Calculated properties

Formula  Case  Theory  Remark  Log10 of the rate of crossing the barrier in s⁻¹ (from the gas at 1 Torr, per free site, 100 °C)  Log10 of the rate of crossing the barrier in s⁻¹ (from the gas at 1 Torr, per free site, 200 °C)  Log10 of the rate of crossing the barrier in s⁻¹ (from the gas at 1 Torr, per free site, 300 °C)  Log10 of the rate of crossing the barrier in s⁻¹ (from the gas at 1 Torr, per free site, 400 °C)  Log10 of the rate constant of crossing the barrier in s⁻¹ (from the adsorbed state, 100 °C)  Log10 of the rate constant of crossing the barrier in s⁻¹ (from the adsorbed state, 200 °C)
Ge(100)-(2×1) with 0.5 ML OH and 0.5 ML H, one of each per dimer, every OH on the same side of the dimer row  reaction O-H* + SiCl4 → O-SiCl3* + HCl (first ligand exchange), surface cell area 1.28 nm²  transition-state theory on ωB97M-V//r2SCAN+rVV10 with a CCSD(T) cluster correction  r2SCAN+rVV10 missed its lab check on barriers; this method's largest rise lies between other states  2.5  2.2  2.0  1.9  9.3  10.2